Q: What does r2SCAN+rVV10 give for anatase TiO2 with 4 Zr for Ti in 8 formula units (one quasi-random cell, stress-free, space group P21) (remark: not checked against measurements)?
A: The mean Zr–X distance (X = bonded atom) is 2.073 angstrom, the Zr-site ECoN is 5.9, the mean Ti–X distance (X = bonded atom) is 1.960 angstrom and the Ti-site ECoN is 5.8.

Q: What does r2SCAN+rVV10 give for the head-to-tail 90° domain wall on (101) in polar orthorhombic (Pca21) Hf0.75Zr0.25O2 (a twin that exchanges a and c, by the operation (c,-b,a), cations ordered with one Zr in each 12-atom cell)?
A: The mean bond distance around Zr atoms in the domain interior is 2.158 angstrom, the mean bond distance around Hf atoms in the domain interior is 2.143 angstrom, the Hf mean bond length (domain wall) is 2.150 angstrom, the Zr mean bond length (domain wall) is 2.155 angstrom, the mean bond length of Zr at the moving wall's transition state is 2.164 angstrom and the mean bond length of Hf at the moving wall's transition state is 2.141 angstrom.

Task: estimate the r2SCAN+rVV10 result for the 180° domain wall on (010) in polar orthorhombic (Pca21) ZrO2 (with the tetragonal pattern reversed and the polar layers shifted by half a cell, strained across the polar axis by -1.5% along a and 0% along b).
Answer: mean bond distance around Zr atoms in the domain interior 2.153 angstrom, Zr mean bond length (domain wall) 2.154 angstrom and mean bond length of Zr at the moving wall's transition state 2.224 angstrom

Q: What does r2SCAN+rVV10 give for a (001) superlattice of rutile TiO2 and ZrO2 (1 and 1 cation planes in turn, stress-free, space group Cmc21) (remark: not checked against measurements)?
A: The mean Zr–X distance (X = bonded atom) is 2.088 angstrom, the shortest Zr bond length is 2.073 angstrom, the Zr-site ECoN is 6, the maximum displacement of zirconium atoms from their ideal sites is 0.06 angstrom, the mean Ti–X distance (X = bonded atom) is 1.922 angstrom and the shortest Ti bond length is 1.808 angstrom.

Task: estimate the r2SCAN+rVV10 result for the 180° domain wall on (100) in polar orthorhombic (Pca21) Zr₀.₇₅Hf₀.₂₅O₂ (with the tetragonal pattern reversed and the polar layers in register, cations ordered with one Hf in each 12-atom cell).
Answer: mean bond distance around Zr atoms in the domain interior 2.160 angstrom, mean bond distance around Hf atoms in the domain interior 2.144 angstrom, Zr mean bond length (domain wall) 2.175 angstrom, Hf mean bond length (domain wall) 2.147 angstrom, mean bond length of Hf at the moving wall's transition state 2.125 angstrom and mean bond length of Zr at the moving wall's transition state 2.168 angstrom